DFT results

[r²SCAN] bcc Mo(211) with one adsorbed C atom per cell, 146 Å² surface cell (remark: not checked against measurements): k∥-conserving fraction of electron reflection = 0.62, share of reflected electrons that change band = 0.31
[r²SCAN] 0.5 ML Cu/fcc Cu(100) with random lattice-site occupation, sample-averaged (N = 2), 102 Å² surface area per cell (remark: not checked against measurements): k∥-conserving fraction of electron reflection = 0.38, share of reflected electrons that change band = 0.00
[r²SCAN] one chlorine atom per cell adsorbed on Si-terminated fluorite CoSi2(111), (Co) subsurface layer 0.77 Å below the top layer as cut, in-plane cell area 147 Å² (remark: not checked against measurements): k∥-conserving fraction of electron reflection = 0.80, share of reflected electrons that change band = 0.50
[r²SCAN] Al3Li(111) (AuCu3 structure type) with 1 N_ads per cell, periodic surface cell of 111 Å² (remark: not checked against measurements): k∥-conserving fraction of electron reflection = 0.58, share of reflected electrons that change band = 0.37
[r²SCAN] C1 (fluorite) PtAl2(110) with one H* adsorbate per cell, periodic surface cell of 148 Å² (remark: not checked against measurements): k∥-conserving fraction of electron reflection = 0.85, share of reflected electrons that change band = 0.26
[r²SCAN] one nitrogen atom per cell adsorbed on Si-terminated fluorite NiSi2(111), (Ni) subsurface layer 0.78 Å below the top layer as cut, in-plane cell area 151 Å² (remark: not checked against measurements): k∥-conserving fraction of electron reflection = 0.91, share of reflected electrons that change band = 0.26
[r²SCAN] CsCl-type RuAl(110) + 1 adsorbed Ti atom per cell, periodic surface cell of 101 Å² (remark: not checked against measurements): k∥-conserving fraction of electron reflection = 0.67, share of reflected electrons that change band = 0.32
[r²SCAN] fcc Al(111) under a thin melt-quenched SiO2 layer deposited with about 4 extra O atoms per nm², surface cell of 111 Å², layer of 42 atoms/nm², ensemble average over 2 samples (remark: not checked against measurements; a learned potential made the layer): k∥-conserving fraction of electron reflection = 0.32, share of reflected electrons that change band = 0.10
[r²SCAN] CsCl-type ScAl(110) + 1 adsorbed C atom per cell, periodic surface cell of 128 Å² (remark: not checked against measurements; the bare face reconstructs in this cell; includes a change of the whole surface's reconstruction): k∥-conserving fraction of electron reflection = 0.78, share of reflected electrons that change band = 0.11
[r²SCAN] clean, atomically smooth (110) surface of body-centered cubic tungsten, periodic surface cell of 114 Å² (remark: not checked against measurements): k∥-conserving fraction of electron reflection = 1, share of reflected electrons that change band = 0.04
[r²SCAN] hcp Ru(10-10) roughened by 0.5 monolayer of its own atoms on random lattice sites and then with 7.6 O atoms per nm², deposited at random and annealed, mean of 2 samples, cut with its top layer 0.78 Å above the next, 92 Å² surface cell (remark: not checked against measurements): k∥-conserving fraction of electron reflection = 0.30, share of reflected electrons that change band = 0.58
[r²SCAN] Al-terminated C2/m CuAl(001) under a thin melt-quenched Al2O3 layer, layer of 51 atoms per nm², mean of 2 samples, cut with its top layer 0.22 Å above the next (Al) layer, termination variant 1, 146 Å² surface cell, cell with β = 125° (remark: not checked against measurements; a learned potential made the layer; the bare face reconstructs in this cell): k∥-conserving fraction of electron reflection = 0.37, share of reflected electrons that change band = 0.57
[r²SCAN] face-centered cubic Rh(111) coated with a thin melt-quenched Al2O3 film, surface cell of 100 Å², layer of 50 atoms/nm², ensemble average over 2 samples (remark: not checked against measurements; a learned potential made the layer): k∥-conserving fraction of electron reflection = 0.40, share of reflected electrons that change band = 0.50
[r²SCAN] C54 TiSi2(001) under a thin melt-quenched TaN layer, layer of 45 atoms per nm², mean of 2 samples, 157 Å² surface cell, with a the shortest axis and c the longest (remark: not checked against measurements; a learned potential made the layer; the bare face reconstructs in this cell): k∥-conserving fraction of electron reflection = 0.27, share of reflected electrons that change band = 0.56
[r²SCAN] D513 Cu2Al3(11-20) with one adsorbed N atom per cell, periodic surface cell of 142 Å² (remark: not checked against measurements; a wider cell would probably scatter more): k∥-conserving fraction of electron reflection = 0.72, share of reflected electrons that change band = 0.12
[r²SCAN] L12 Al3Lu(111) with one adsorbed H atom per cell, 120 Å² surface cell (remark: not checked against measurements): k∥-conserving fraction of electron reflection = 0.91, share of reflected electrons that change band = 0.32
[r²SCAN] fcc Al(100) with 7.8 O atoms per nm², deposited at random and annealed, mean of 2 samples, 128 Å² surface cell (remark: not checked against measurements): k∥-conserving fraction of electron reflection = 0.43, share of reflected electrons that change band = 0.08
[r²SCAN] TiN-capped ScAl(110) in the CsCl structure, thin cap generated by melt-quench, surface cell of 128 Å², layer of 44 atoms/nm², ensemble average over 2 samples (remark: not checked against measurements; a learned potential made the layer; the bare face reconstructs in this cell; so thin a layer can crystallize, which makes the result depend on the cell): k∥-conserving fraction of electron reflection = 0.57, share of reflected electrons that change band = 0.25
[r²SCAN] fluorite AuAl2(110) with a flat, clean surface, periodic surface cell of 153 Å² (remark: not checked against measurements; the bare face reconstructs in this cell): k∥-conserving fraction of electron reflection = 0.93, share of reflected electrons that change band = 0.15
[r²SCAN] Al-terminated CsCl-type NiAl(100) under a thin melt-quenched Si3N4 layer, surface cell of 131 Å², layer of 48 atoms/nm², ensemble average over 2 samples (remark: not checked against measurements; a learned potential made the layer): k∥-conserving fraction of electron reflection = 0.33, share of reflected electrons that change band = 0.17